First-principles data

With DFT (PBEsol), we obtain for CoIrCu4In6 in C2/m (remark: doubtful: the cell and its end members may not have kept one structure) an excess enthalpy over a mechanical mixture of P3̄m1 CoCu₂In₃ and P3̄m1 IrCu₂In₃ of 0.229 meV/atom.